ThFe2Si2 (#139), element: Fe / DFT-r2SCAN / ⁵⁷Fe ΔδIS (max − min over sites): 0.00 mm/s / ⁵⁷Fe Mössbauer quadrupole splitting ΔEQ: 0.27 mm/s
Hf2IrB2 (P4/mbm) / DFT-r2SCAN / ρ: 14.77 g/cm3 / ΔE vs. competing phases: 74 meV atom⁻¹ / cohesive energy per atom: 7.43 eV/atom / electronic DOS g(EF): 0.35 per eV per atom
alpha-BeI2 / r2SCAN+rVV10 / calculated minimum direct energy gap: 4.45 eV
SrBe(CN2)2 (Pbcn) / DFT-r2SCAN / calculated minimum direct energy gap: 4.18 eV
Zn2SiO4-II / TASK / calculated direct–fundamental bandgap difference (TASK): 0.11 eV
La2Cu2O5 (#15) / r2SCAN+rVV10 / ρ: 7.11 g/cm3 / cohesive energy per atom: 5.85 eV/atom
LaPdAs (P63/mmc) / DFT-r2SCAN / ρ: 7.90 g/cm3 / ΔE vs. competing phases: -51 meV atom⁻¹ / cohesive energy per atom: 5.03 eV/atom / electronic DOS g(EF): 0.12 per eV per atom
O3-type KCrO2 / DFT-HSE06 / magnetic moment per atom: 0.00 μ_B/atom
MgH2 (Pnma) / DFT-r2SCAN / magnetic moment per atom: 0.00 μ_B/atom
NaV2O2F5 (#139) / r2SCAN+rVV10 / heat of formation: -2.99 eV/atom
Ni2Si (#62) / r2SCAN, from the Fermi surface / average plasma frequency: 4.38 eV [experiment: plasma energy 2.4 eV (optical)]
Sr2ScO3Cl (P4/nmm) / DFT-r2SCAN / magnetic moment per atom: 0.00 μ_B/atom
Cs2Pt (P63/mmc) / DFT-PBE / ρ: 6.33 g/cm3 / ΔE vs. competing phases: 58 meV atom⁻¹ / cohesive energy per atom: 2.31 eV/atom
YNiGe2 (#71) / DFT-r2SCAN / ρ: 6.95 g/cm3 / ΔE vs. competing phases: 14 meV atom⁻¹ / cohesive energy per atom: 4.86 eV/atom / electronic DOS g(EF): 0.37 per eV per atom
MnRhO3 (#33) / r2SCAN+U / volume per atom: 10.1 Å^3/atom
RbCuO (#139) / r2SCAN+rVV10 / ρ: 4.30 g/cm3 / ΔE vs. competing phases: -55 meV atom⁻¹ / cohesive energy per atom: 3.68 eV/atom
GeMo2Si3N8 (P3m1) / DFT-r2SCAN / volume per atom: 10.7 Å^3/atom
CoFeO(PO4) (#15), element: Co / PBEsol+U+V (U and V by linear response) / largest magnetic moment on any atom calculated with PBEsol+U+V: 3.90 μ_B
FeSc3O6 (Amm2) / DFT-r2SCAN / maximum local magnetic moment: 3.60 μ_B / magnetization: 0.00 T / energy gain of the FM state over the most stable alternative spin configuration: -130.8 meV per magnetic atom
NbRuPd2 (P4/mmm) / DFT-r2SCAN / heat of formation: -0.30 eV/atom
LaYI3 (#12) / r2SCAN+rVV10 / ρ: 5.18 g/cm3 / ΔE vs. competing phases: 60 meV atom⁻¹ / cohesive energy per atom: 3.96 eV/atom
RbCaBi (P4/nmm) / DFT-HSE06 / calculated minimum direct energy gap: 1.55 eV
Ir4Se3Br6 (#1) / r2SCAN+D4 / ρ: 8.11 g/cm3 / ΔE vs. competing phases: 56 meV atom⁻¹
AuAc3O6 (#10) / DFT-r2SCAN / heat of formation: -2.87 eV/atom